Computed values

LaYAuSi$_{3}$ [Fmmm], point defect $\mathrm{Cd_{Au}}$, 1 in 4 by rMS-RPBEl -> density of states within about 0.4 eV of the Fermi level 0.334 states/eV per atom
ordered Cs$_{0.5}$K$_{0.5}$NaTe [P$\bar{3}$m1], (10$\bar{1}$0)-oriented surface, 18.5 Å film by LDA (remark: doubtful: it includes the strain energy of another functional's geometry) -> surface energy 0.5 J/m²
VPd [Pnma], (110)-oriented surface, 7.9 Å film by r2SCAN (remark: doubtful: the cells may be in different spin or electronic states, so their differences needn't come from the stated change) -> density of states within about 0.2 eV of the Fermi level 1.065 states/eV per atom
2H-MoSSe [P6$_{3}$mc], free-standing 2D crystal, 3 layers by rev-vdW-DF2 (remark: doubtful) -> ionization potential 6.1 eV
epsilon-dititanium nitride, vanadium dopant on a Ti site, 25% V by revTPSS (remark: doubtful: the average over energy may be far from the value at the Fermi level itself, and can even change the other way) -> density of states within about 0.4 eV of the Fermi level 0.581 states/eV per atom
Ti$_{3}$Se [I$\bar{4}$] by SevenNet-l3i5 (machine-learned potential) -> elastic constant C44 38.83 GPa, Poisson's ratio (Hill average) 0.338, longitudinal speed of sound in a polycrystal 5.361 km/s, transverse speed of sound in a polycrystal 2.650 km/s, elastic Debye temperature 348.5 K
Y$_{3}$IrCuNiAl$_{3}$ [P$\bar{6}$] by SevenNet-0 (machine-learned potential) -> bulk modulus 91 GPa
ScAlGe [Cmcm], (010)-oriented surface, 19.6 Å film by HSE06 -> density of states within about 0.2 eV of the Fermi level 0.246 states/eV per atom
NbPd9Al2 [P4/mmm], neutral Pd vacancy (site 2 of 4), 48-atom cell, from the pure elements by WC (remark: doubtful: it includes the strain energy of another functional's geometry) -> formation energy 1.9 eV
CsRbAg2Br6 [I-4m2] by r2SCAN+D3(BJ) (remark: doubtful: it includes the strain energy of another functional's geometry) -> formation energy -1.2 eV per atom
Au$_{6}$Cu$_{7}$ [R$\bar{3}$m] by EAM (force field) -> volume 14 Å³ per atom
HgSn$_{3}$SbP [P2$_{1}$/m], (010)-oriented surface, 7.9 Å film by GAM -> computed band gap 0.0 eV
zirconium monosulfide [P4/nmm], point defect $\mathrm{Cl_{S}}$, 1 in 16 by r2SCAN+D3(BJ) -> substitution energy 1.5 eV
Na$_{2}$Li$_{2}$CaBi$_{2}$ [R$\bar{3}$m] by HSE06 -> computed band gap 0.9 eV
MgZrRuRh [F-43m], (110) surface, 8.9 Å film by r2SCAN -> surface energy 2.0 J/m²
GaBiO4 [Cmmm] by vdW-DF3-opt2 -> computed band gap 0.0 eV
LuAu$_{3}$ [Pmmn], (100)-oriented surface, 9.8 Å film by WC -> work function 4.1 eV
Cs$_{2}$NaMnH$_{6}$ [P$\bar{3}$m1], (11$\bar{2}$0)-oriented surface, 12.4 Å film by HSE06 -> computed band gap 1.6 eV
ordered Rb$_{0.5}$Li$_{0.5}$Cl [Cmcm], neutral point defect $\mathrm{Va_{Li}}$, 48-atom cell by evGW@r2SCAN (remark: doubtful) -> computed widest gap near the Fermi level 4.594 eV
Hf$_{5}$In [P$\bar{6}$2m] by r2SCAN -> lattice constant a 5.481 Å, lattice constant c 5.084 Å
TiIrGe [Pnma], (010)-oriented surface, 3.9 Å film by r2SCAN+rVV10 -> density of states within about 0.2 eV of the Fermi level 0.722 states/eV per atom
HfPt2S2Se4 [P3m1], P substituting for S (next to 3 Hf), 1 in 8 by rVV10 -> density of states within about 0.4 eV of the Fermi level 0.174 states/eV per atom
Ca$_{2}$Pt$_{4}$Al$_{3}$Si [P$\bar{4}$m2], point defect $\mathrm{Sn_{Al}}$ (5-fold site), 1 in 12 by r2SCAN -> density of states within about 0.4 eV of the Fermi level 0.451 states/eV per atom
SrAuSbSe$_{3}$ [P2$_{1}$/m], (010)-oriented surface, 6.0 Å film by PBEsol -> electron affinity 3.9 eV